Computed values

Compound, System, Method, Remark, Molecular adsorption energy (negative if bound) [eV]
a-SiO2 (4.1 OH/nm²), "tetrakis(dimethylamido)molybdenum adsorbed on a full inhibitor layer of (dimethylamino)trimethylsilane (bound by SiMe3(NMe2) + H* → SiC3H9* + C2H7N; 2.8 per nm²), 1.45 nm² cell", optB88-vdW//r²SCAN+rVV10, not checked against measurements; one patch of a glass that a learned potential made; the slab has a lower form, -0.77